* otherwise H-passivated Si(001)-(2 × 1) surface, reaction AlCl3(g) → AlCl2* + Cl* (dissociative adsorption) at the two atoms of one dimer (bare Si and bare Si), 2.36 nm² cell: r2SCAN+rVV10 (remark: the saddle may be that of another motion) zero-point correction to the activation barrier (from the adsorbed state) 0.00 eV, zero-point correction to the transition-state energy (relative to the separated reactants) 0.03 eV